BEEF-vdW run on BaSeP2O8 in C2/m, monoclinic, -1.5% biaxial strain in the (001) plane finished: calculated bandgap = 2.98 eV